First-principles data

Nb6SbTe (Pm-3) / r2SCAN (remark: metallic, and in good metals electrons carry most of the heat) / bulk over shear modulus: 1.96 / longitudinal sound speed: 5.77 km/s / transverse sound speed: 3.18 km/s / mean sound speed: 3.54 km/s / Debye temperature: 400 K / minimum lattice thermal conductivity: 0.97 W/(m K)
ordered Mg0.5Zn0.5Se (Pmc21) / r²SCAN+rVV10 / bulk over shear modulus: 2.77 / longitudinal sound speed: 4.51 km/s / transverse sound speed: 2.23 km/s / mean sound speed: 2.50 km/s / Debye temperature: 257 K / minimum lattice thermal conductivity: 0.60 W/(m K)
Sc-Ir-Ag-Ga compound Sc2IrAgGa4 (Amm2) / r2SCAN (remark: metallic, and in good metals electrons carry most of the heat) / bulk over shear modulus: 2.22 / longitudinal sound speed: 4.82 km/s / transverse sound speed: 2.56 km/s / mean sound speed: 2.86 km/s / Debye temperature: 331 K / minimum lattice thermal conductivity: 0.84 W/(m K)
alpha-Gd2NCl3 / r2SCAN / bulk over shear modulus: 2.30 / longitudinal sound speed: 4.33 km/s / transverse sound speed: 2.27 km/s / mean sound speed: 2.54 km/s / Debye temperature: 267 K / minimum lattice thermal conductivity: 0.62 W/(m K)
In-Ga-Bi compound In3GaBi (P21/m) / r²SCAN+rVV10 (remark: metallic, and in good metals electrons carry most of the heat) / bulk over shear modulus: 5.44 / longitudinal sound speed: 2.49 km/s / transverse sound speed: 0.96 km/s / mean sound speed: 1.08 km/s / Debye temperature: 108 K / minimum lattice thermal conductivity: 0.28 W/(m K)
iron germanide (Fe9Ge) (C2/m) / r2SCAN (remark: metallic, and in good metals electrons carry most of the heat) / bulk over shear modulus: 2.12 / longitudinal sound speed: 5.91 km/s / transverse sound speed: 3.18 km/s / mean sound speed: 3.55 km/s / Debye temperature: 464 K / minimum lattice thermal conductivity: 1.3 W/(m K)
Pd-Pt-Au compound Pd4Pt2Au (C2/m) / r2SCAN (remark: metallic, and in good metals electrons carry most of the heat) / bulk over shear modulus: 4.18 / longitudinal sound speed: 4.05 km/s / transverse sound speed: 1.73 km/s / mean sound speed: 1.95 km/s / Debye temperature: 234 K / minimum lattice thermal conductivity: 0.68 W/(m K)
yttrium aluminum boride (Y2AlB2) (Cmmm) / r2SCAN (remark: metallic, and in good metals electrons carry most of the heat) / bulk over shear modulus: 1.28 / longitudinal sound speed: 6.69 km/s / transverse sound speed: 4.13 km/s / mean sound speed: 4.56 km/s / Debye temperature: 533 K / minimum lattice thermal conductivity: 1.3 W/(m K)